Simulation summary

formula, space group, case, theory, remark, result
L12 Al3Zr, Pm-3m, -, r2SCAN, not checked against measurements, "electron-phonon coupling constant λ 0.401; transport electron-phonon coupling constant λtr 0.445; logarithmic mean phonon energy, ω_log 24.5 meV"
MgAg2Zn, Fm-3m, -, RPBE, not checked against measurements, "electron-phonon coupling constant λ 0.362; transport electron-phonon coupling constant λtr 0.357; logarithmic mean phonon energy, ω_log 9.30 meV"
Co2YSi2, I4/mmm, -, r2SCAN, not checked against measurements, "electron-phonon coupling constant λ 0.171; a-axis transport EPC constant 0.191; λtr,c 0.197; logarithmic mean phonon energy, ω_log 26.8 meV"
L12 Ag3Mg, -, -, PBEsol, not checked against measurements, "electron-phonon coupling constant λ 0.181; transport electron-phonon coupling constant λtr 0.193; logarithmic mean phonon energy, ω_log 13.0 meV"
CaCu5-type Cu5Y, -, -, RPBE, not checked against measurements, "electron-phonon coupling constant λ 0.253; a-axis transport EPC constant 0.249; λtr,c 0.286; logarithmic mean phonon energy, ω_log 12.9 meV"
SnTi2C MAX phase, P63/mmc, -, PBEsol, not checked against measurements, "electron-phonon coupling constant λ 0.244; a-axis transport EPC constant 0.273; λtr,c 0.271; logarithmic mean phonon energy, ω_log 29.3 meV"
CuMg2, Fddd, a < b < c, PBEsol, not checked against measurements, "electron-phonon coupling constant λ 0.185; a-axis transport EPC constant 0.175; λtr (∥ b) 0.181; λtr,c 0.173; logarithmic mean phonon energy, ω_log 18.5 meV"
Cu3Au-type Cu3Pt, -, -, RPBE, not checked against measurements, "electron-phonon coupling constant λ 0.129; transport electron-phonon coupling constant λtr 0.135; logarithmic mean phonon energy, ω_log 14.3 meV"
In3Mg, Pm-3m, -, r2SCAN, not checked against measurements, "electron-phonon coupling constant λ 0.576; transport electron-phonon coupling constant λtr 0.520; logarithmic mean phonon energy, ω_log 7.67 meV"
C14 Laves phase Cu3Mg2Si, -, -, r2SCAN, not checked against measurements, "electron-phonon coupling constant λ 0.198; a-axis transport EPC constant 0.197; λtr,c 0.185; logarithmic mean phonon energy, ω_log 23.6 meV"
PbHf2C MAX phase, -, -, r2SCAN, not checked against measurements, "electron-phonon coupling constant λ 0.417; a-axis transport EPC constant 0.448; λtr,c 0.429; logarithmic mean phonon energy, ω_log 15.6 meV"
AlTi2N MAX phase, -, -, r2SCAN, not checked against measurements, "electron-phonon coupling constant λ 0.280; a-axis transport EPC constant 0.294; λtr,c 0.294; logarithmic mean phonon energy, ω_log 35.8 meV"